Calculated properties

Pb₂MnNSb (P4/mmm), using the Pb₂CaNSb cell parameters by GGA-PBEsol -> net magnetization 0.97 μB per atom
Ni5Au (P4/mmm) by vdW-DF-cx -> net magnetization 0.46 μB per atom
EuSrTi₂O₆ (europium strontium titanium oxide) (I-42m), at a pressure of 2 GPa by r²SCAN -> net magnetization 0.69 μB per atom
MnAl2GeO6 (R3), on the lattice of MnAl2SnO6 by r²SCAN -> net magnetization 0.50 μB per atom
MgMnFe₂N (magnesium manganese iron nitride) (P4/mmm) by GGA-PBEsol -> net magnetization 0.81 μB per atom
intermetallic Pt₂Co₅Ni₃ (P3m1) by GGA-PBEsol -> net magnetization 1.13 μB per atom
MnN2Se2 (P-3m1) by DFT-LDA -> net magnetization 0.56 μB per atom
FePt3Pd12 (P4/mmm) by EV93 -> net magnetization 0.41 μB per atom
FeV₂TeS₅ (Cm), using the FeNb₂TeS₅ cell parameters by DFT-LDA -> net magnetization 0.21 μB per atom
intermetallic ZrCo₅ (Cmmm) by LDA (VWN) -> net magnetization 0.86 μB per atom
CeWO₄ (cerium tungsten oxide) (C2/c) by GGA-PBEsol -> net magnetization 0.16 μB per atom
MnFe3Si4 (R3) by r²SCAN -> net magnetization 0.64 μB per atom
intermetallic Fe₃CuPtNi₇ (Pmmm) by DFT-LDA -> net magnetization 1.09 μB per atom
Fe₆GaGe (iron gallium germanide) (P4/mmm) by r²SCAN -> net magnetization 1.86 μB per atom
cubic perovskite BaNiO3 (Pm-3m), on the lattice of SrNiO3 by HSE (remark: doubtful) -> net magnetization 0.00 μB per atom
intermetallic MnAu₃Ga (P2₁/m) by HISS -> net magnetization 0.92 μB per atom